crystal & space group & theory & result & measured \\
\hline
trigonal CsCu3S2 & P-3m1 & DFT-PBE & volumetric mass density 3.75 g/cm³; formation energy with respect to competing phases -64 meV/atom; cohesive energy 3.45 eV/atom & - \\
orthorhombic LiAuS & Fddd & r²SCAN+rVV10 & enthalpy of formation -0.79 eV/atom & - \\
tetragonal RbCdP & P4/nmm & HSEsol & calculated band gap E_g 1.15 eV & - \\
monoclinic LiBaMnO3 & C2/m & r²SCAN+U & maximum atomic magnetic moment μ_max 2.66 μ_B; magnetization 0.00 T; FM stabilisation energy against the most favourable competing order -48 meV per magnetic atom & - \\
hexagonal Hg2CdF6 & P-62m & r²SCAN+rVV10 & enthalpy of formation -1.95 eV/atom & - \\
AlB2-type TaB2 & P6/mmm & DFT-r2SCAN & volumetric mass density 12.30 g/cm³; cohesive energy 7.46 eV/atom; total DOS at the Fermi energy 0.315 per eV per atom & density = 12.58 g/cm³, cohesive energy = 7.37 eV per atom (hexagonal, atomization energy from thermochemical data at 298 K) \\
orthorhombic MgZr2N & Cmcm & r²SCAN+rVV10 & cell volume per atom 17.4 Å^3/atom & - \\
rhombohedral CeThBr7 & R3m & r²SCAN+U & enthalpy of formation -2.02 eV/atom & - \\